wurtzite indium bismuthide was studied in TM, where its heat of formation equals 0.15 eV atom⁻¹.
Within r²SCAN, cubic Cs2PdCl6 (cesium hexachloropalladate(IV)) in Fm-3m is found to have a mean atomic volume of 30.4 Å^3/atom.
rhombohedral Al1 As7 Ga5 In1 in R3m was studied in GGA-PBEsol, where its heat of formation equals -0.30 eV atom⁻¹.
orthorhombic Nb4 Ti1 in Fmmm was studied in r²SCAN+SOC, where its mean atomic volume equals 17.8 Å^3/atom.
Within HISS, rhombohedral Cl6 Cs1 In1 Na2 in R3 is found to have a c33 of 27.39 GPa, a c44 of 5.98 GPa, a ν (Hill average) of 0.318, a polycrystalline P-wave velocity of 2.842 km s⁻¹, a transverse sound velocity v_t of the polycrystalline aggregate of 1.467 km s⁻¹ and a Θ_D (elastic) of 158.9 K.
tetragonal Ag1 Ga1 Te4 Zn2 in I-42m was studied in GGA-PBEsol, where its lowest zone-centre optic mode frequency (negative when imaginary) equals 41.87 cm⁻¹.
Within DFT-LDA, tetragonal Ag1 Ga1 Pd1 Pt1 in P4mm is found to have an electronic density of states near the Fermi level (within about 0.2 eV) of 0.258 states/eV per atom and a ⟨v_F⟩ of 9.388 10⁵ m/s.
rhombohedral C1 Sb1 Zr6 in R-3 was studied in TM, where its heat of formation equals -0.48 eV atom⁻¹.